Calculated properties

## isolated Pd adatom on Al(111)
GGA-PBEsol results
remark: the same calculation in r2SCAN+rVV10 missed its lab check on metal adatoms
adsorption energy from the free atom (negative if bound): -4.673 eV

## lone W adatom on the Mg-alloyed Cu(111) surface, with Mg in 25% of top-layer sites
RPBE results
remark: the same calculation in r2SCAN+rVV10 missed its lab check on metal adatoms; functionals disagree on its spin; the added element's arrangement is assumed
adsorption energy from the free atom (negative if bound): -3.186 eV

## Ta/β-Si3N4(0001) (single adatom, clean surface)
r2SCAN+rVV10 results
remark: this method missed its lab check on metal adatoms; the surface is metastable, as it has a lower form
adsorption energy from the free atom (negative if bound): -8.739 eV

## lone Ni adatom on an octahedrally coordinated (1T) PtS2 monolayer
r2SCAN+rVV10 results
remark: this method missed its lab check on metal adatoms
adsorption energy from the free atom (negative if bound): -2.923 eV